First-principles data

With DFT (PBEsol), we obtain for GaGdO3 in R3c, rhombohedral (remark: doubtful: the cell and its end members may not have kept one structure) a mixing energy relative to Ga2O3 and Gd2O3 in the R-3c structure of -18.07 meV/atom.